Calculated properties

Within GGA-PBEsol, a neutral vacancy on the aluminum sublattice in Ga3AlN2As2 [Cmm2] (periodic cell with 32 atoms) is found to have a density of electronic states g(E) within roughly 0.4 eV on either side of the Fermi level of 0.218 states/eV per atom.

The (11-20) surface of CoAuSi4 [R-3m] (7.8 Å film) was studied in DFT-LDA, where its workfunction equals 5.1 eV.

Within r2SCAN meta-GGA, arsenic substituting for germanium (site 3 of 7) in Ge7Si [R3m] (1 of 28 replaced) is found to have a lattice constant a of 4.006 Å, a cell length c of 39.17 Å, an average distance from the dopant site to its 4 nearest neighbors of 2.506 Å and a per-atom volume change ΔV/V0 of 1.171 %.

Within r2SCAN meta-GGA, the (010) surface of SnSiO4 [Cmmm] (9.7 Å film) is found to have a CBM depth below vacuum of 5.3 eV.

Within rev-vdW-DF2, a neutral W-on-Sb antisite in WZrSb2Cl2 [P-6m2] (24-atom cell, from the pure elements) is found to have an E_f of 1.4 eV.

Within GGA-PBE, arsenic substituting for tellurium (site 4 of 4) in a sheet of WMoTe4 (x_As = 12.5%) is found to have a workfunction of 4.3 eV.

A neutral vacancy on the rubidium sublattice in Rb3AuO2 [R-3c] (24 atoms per supercell, pure elements as reference) was studied in MACE-MPA-0 (machine-learned potential), where its E_f equals 0.9 eV.

Nitrogen substituting for oxygen (site 3 of 3) in Mg4ZnO5 [R-3m] (1 of 20 replaced) was studied in GGA-PBEsol, where its lattice constant a equals 2.987 Å, its cell length c equals 36.66 Å, its average distance from the dopant site to its 6 nearest neighbors equals 2.111 Å and its per-atom volume change ΔV/V0 equals 0.332 %.

Within GGA-PBEsol, a neutral carbon interstitial in TaWMo2N4 [P3m1] (periodic cell with 32 atoms) is found to have a density of electronic states g(E) within roughly 0.4 eV on either side of the Fermi level of 0.340 states/eV per atom.

The (0001) surface of low quartz (silicon dioxide) (9.1 Å thick film) was studied in PBE+D3(BJ), where its CBM depth below vacuum equals 4.7 eV. In the lab, SiO2 (amorphous) shows an electron affinity of 0.9 eV (300 K, approximate).

Within r²SCAN+rVV10, orthorhombic KCNS(010) surface (6.6 Å thick film) is found to have a theoretical band-gap energy of 4.8 eV.

Within HSE06@PBE, 3C-carborundum(110) surface (slab thickness 6.2 Å, H-passivated) is found to have a CBM depth below vacuum of 2.3 eV.

Be2TeSe [P-4m2] was studied in GGA-PBE (remark: doubtful: it includes the strain energy of another functional's geometry), where its ΔE_mix vs. F-43m BeTe and F-43m BeSe equals 38.37 meV/atom.

Within DFT-LDA, WNi [P4/mmm] is found to have a density of electronic states g(E) within roughly 0.2 eV on either side of the Fermi level of 0.918 states/eV per atom.

GaAlN2(11-20) surface [P3m1] (9.4 Å thick film) was studied in GGA-PBEsol, where its theoretical band-gap energy equals 2.3 eV.

Within HSE03, an atomically thin sheet of Sc2Ge2S5 [P-3m1] (1-layer) is found to have a theoretical Eg^dir of 1.355 eV.